gaseous Cr(C6H6)(CO)2 (name: (benzene)dicarbonylchromium) was studied in ωB97M-V//ωB97X-D3(BJ) (remark: not checked against measurements; a ground state's spin is unsure), where its ionization energy without geometry relaxation equals 6.43 eV, its first adiabatic ionization energy equals 5.93 eV and its adiabatic electron affinity (AEA) equals 0.76 eV. Within harmonic transition-state theory on optB88-vdW//rev-vdW-DF2, Si2H6* → 2 SiH3* at the Ni/Si-terminated NiSi(111) surface covered beforehand by 2.6 PF3 per square nanometre (slab cell with a surface area of 1.16 nm²) (remark: the same calculation in rev-vdW-DF2 missed its lab check on clean surfaces' barriers; the surface itself rearranges; the layer rearranges into a higher form than its reference, and a lower one may exist) is found to have a log10 k_f(200 °C) in s⁻¹ of 2.6, a log10 k_f(300 °C) in s⁻¹ of 4.0, a log10 k_f(400 °C) in s⁻¹ of 5.1 and a log10 of the backward rate constant in site⁻¹ s⁻¹ at 300 °C and unit coverages of -7.3. Within r2SCAN+rVV10//rev-vdW-DF2, the reaction 1/2 [ScBr3]2(g) + 4 SiH4(g) → ScSi(s) + 3 SiH3Br(g) + 7/2 H2(g) (remark: this method missed its lab check, putting depositions too far uphill) is found to have a reaction energy from total electronic energies of 1.37 eV, a free energy of reaction, ΔG_r, at 200 °C and a partial pressure of 1 bar for each gas of 0.24 eV, a free energy of reaction, ΔG_r, at 300 °C and a partial pressure of 1 bar for each gas of 0.02 eV and a free energy of reaction, ΔG_r, at 400 °C and a partial pressure of 1 bar for each gas of -0.20 eV. Within HISS, a Si dangling bond (Si_3≡Si•) with added O near the HfSiO4/Si(001) interface (0.6 Å from the bottom HfSiO4/Si(001) interface (interface 2), on the Si side) (remark: one site in one model; a lower structure may be missing; the passivant also bonds to other atoms; the defect moves or rebonds away from this site; includes a wider rearrangement of the stack; its rebonding leaves an atom further out short of a bond; the same calculation in HSE06 missed its lab check) is found to have a thermodynamic charge-state transition energy (+1/-1) from the top of the silicon valence band of 0.16 eV.